First-principles data

[r²SCAN with spin–orbit coupling] BaAgSb (P63/mmc), holes (remark: The undoped crystal's own electrons and holes change the coefficient by 10 μV/K or more up to 10¹⁸ per cm³ at 300 K, up to 10¹⁹ at 600 K and up to 10¹⁹ at 900 K, and the second set's often at heavier doping and lower temperature too. Those values hang on the gap, and on giving electrons and holes the same relaxation time. r2SCAN usually makes a gap too narrow. HSE06 gives these bands a gap of 0.33 eV): highest power factor normalised by the relaxation time at 300 K = 2.4 ×10¹⁰ W/(m K² s), highest power factor normalised by the relaxation time at 600 K = 8.3 ×10¹⁰ W/(m K² s), highest power factor normalised by the relaxation time at 900 K = 16 ×10¹⁰ W/(m K² s)
[HSE06 with spin–orbit coupling] YPO4·2H2O (C2/c), electrons: highest power factor normalised by the relaxation time at 300 K = 3.0 ×10¹⁰ W/(m K² s), highest power factor normalised by the relaxation time at 600 K = 7.2 ×10¹⁰ W/(m K² s), highest power factor normalised by the relaxation time at 900 K = 11 ×10¹⁰ W/(m K² s)